## Co6ZrSiGe5 [P6mm]
PBEsol results
density of states within about 0.4 eV of the Fermi energy: 0.701 states/eV per atom

## PtGe2 [Pnnm]
SCAN results
density of states within about 0.4 eV of the Fermi energy: 0.337 states/eV per atom